DFT results

Q: What does rev-vdW-DF2 give for an ordered monolayer of the carboxylic acid C13H26O2 (R-COOH → RCOO* + ½ H2, R = dodecyl) on uncoated θ-TaN(0001) whose outermost layer is Ta (coverage 4.48 molecules nm⁻², 1 per surface cell) (remark: not checked against measurements; the uncoated surface has a lower, rebuilt form; a carboxylate has bent over, and binds through its carbon too)?
A: The reaction energy per molecule relative to the uncoated surface and gas-phase molecules (negative = favorable) is -4.06 eV and the ΔE_rxn per unit area (vs uncoated surface + gas, negative if exothermic) is -18.2 eV/nm².

Q: What does optB88-vdW on rev-vdW-DF2 geometries give for an ordered monolayer of the thiol C6HF5S (R-SH → RS* + H*, R = pentafluorophenyl, H* on a surface anion) on bare rutile SnO2(110) (coverage 1.86 molecules nm⁻², 2 per surface cell) (remark: not checked against measurements; sensitive to the slab's thickness)?
A: The reaction energy per molecule relative to the uncoated surface and gas-phase molecules (negative = favorable) is -2.59 eV.

Q: What does r²SCAN+rVV10 on rev-vdW-DF2 geometries give for an ordered monolayer of the thiol C12H23F3S (R-SH → RS* + ½ H2, R = 12,12,12-trifluorododecyl) on bare Ta(110) (3.72 molecules per nm², 2 per cell) (remark: not checked against measurements)?
A: The reaction energy per molecule relative to the uncoated surface and gas-phase molecules (negative = favorable) is -4.15 eV and the φ (uncoated substrate) is 5.01 eV.

Q: What does optB88-vdW on rev-vdW-DF2 geometries give for an ordered monolayer of the thiol C10H5F17S (R-SH → RS* + H*, R = 1H,1H,2H,2H-perfluorodecyl, H* on a surface anion) on bare tetragonal SrTiO3(001), TiO2-ended (coverage 3.3 molecules nm⁻², 1 per surface cell) (remark: not checked against measurements)?
A: The reaction energy per molecule relative to the uncoated surface and gas-phase molecules (negative = favorable) is -2.25 eV.

Task: estimate the BEEF-vdW on rev-vdW-DF2 geometries result for an ordered monolayer of the thiol C4H10S (R-SH → RS* + ½ H2, R = butyl) on bare ZrN(100) (3.82 molecules per nm², 2 per cell) (remark: not checked against measurements).
Answer: reaction energy per molecule relative to the uncoated surface and gas-phase molecules (negative = favorable) -1.81 eV and φ (uncoated substrate) 2.71 eV

Q: What does BEEF-vdW on rev-vdW-DF2 geometries give for an ordered monolayer of the carboxylic acid C9H18O2 (R-COOH → RCOO* + ½ H2, R = octyl) on clean NiAl(110) surface (coverage 3.46 molecules nm⁻², 2 per surface cell) (remark: not checked against measurements)?
A: The reaction energy per molecule relative to the uncoated surface and gas-phase molecules (negative = favorable) is -1.89 eV and the φ (uncoated substrate) is 4.89 eV.

Task: estimate the rev-vdW-DF2 result for an ordered monolayer of the phosphonic acid C12H24F3O3P (R-PO(OH)2 → RPO3H* + ½ H2, R = 12,12,12-trifluorododecyl) on clean silver (111) surface (coverage 3.97 molecules nm⁻², 2 per surface cell) (remark: not checked against measurements).
Answer: reaction energy per molecule relative to the uncoated surface and gas-phase molecules (negative = favorable) -2.09 eV, ΔE_rxn per unit area (vs uncoated surface + gas, negative if exothermic) -8.3 eV/nm² and φ (uncoated substrate) 4.80 eV

Task: estimate the r²SCAN+rVV10 on rev-vdW-DF2 geometries result for an ordered monolayer of the silanetriol C12H28O3Si (O-H* + R-Si(OH)3 → O-Si(OH)2R* + H2O, R = dodecyl) on hydroxyl-terminated α-Al2O3(1-102) (4.1 terminal + 4.1 bridging OH per nm²) (coverage 4.11 molecules nm⁻², 1 per surface cell) (remark: not checked against measurements; the silanes aren't cross-linked; protons moved, so the layer isn't quite the equation's product).
Answer: reaction energy per molecule relative to the uncoated surface and gas-phase molecules (negative = favorable) -2.86 eV